First-principles data

DFT (r2SCAN) predicts that monoclinic Pd3Au7 (C2/m, #12) has an atomic volume of 16.7 Å^3/atom.
DFT (r2SCAN) gives cubic MgCu4In (F-43m, #216) an atomic volume of 14.2 Å^3/atom.